Q: What does RPBE//r2SCAN+rVV10 give for the reaction Al* + F* + C2H6(g) → Al(C2H5)* + HF(g) at a top Al atom (originally bonded to 3 F and 3 O) on F-terminated α-Al2O3(0001) (10.2 F/nm²) (1.37 nm² cell of a rebuilt version of the surface) (remark: not checked against measurements; a state may be metastable; the starting site has a lower form; the surface has many rebuilt forms, and lower ones may exist)?
A: The energy change on ligand uptake is 1.98 eV.

Q: What does r2SCAN+rVV10 give for the V_W vacancy in freestanding 1L-WS2 (2H phase) at biaxial strain ε = +2% (tensile) (remark: such values missed their lab check)?
A: The trap level E_t − E_v (+/0) is -0.42 eV, the trap depth E_c − E_t (+/0) is 1.89 eV, the ε(+1/0) vs. vacuum is -6.23 eV, the trap level E_t − E_v (0/−) is 0.85 eV, the trap depth E_c − E_t (0/−) is 0.62 eV and the ε(0/-1) vs. vacuum is -4.97 eV.

Task: estimate the LAK on r2SCAN geometries result for an O atom (bonded to 3 In and 1 Ga; 3.92 Å from the defect) at an O vacancy (charge 0; the missing O was bonded to 3 In and 1 Ga; nearest metals In at 2.1 Å, In at 2.1 Å, Ga at 2.2 Å, In at 2.4 Å and In at 2.6 Å) in amorphous phase of In-Ga-Zn-O with 3:1:1 cation stoichiometry (remark: such values missed their lab check; a learned potential made the glass; it may ionize in a larger cell).
Answer: ¹⁷O NMR quadrupolar coupling parameter C_Q 1.91 MHz

Q: What does r2SCAN with semicore states give for an O atom (bonded to 1 In and 2 Ga at 1.85 to 2.13 Å) in amorphous In-Ga-Zn oxide (In:Ga:Zn = 1:2:1) (defect-free, quenched sample 3) (remark: such values missed their lab check; a learned potential made the glass)?
A: The ¹⁷O NMR quadrupolar coupling parameter C_Q is 4.38 MHz.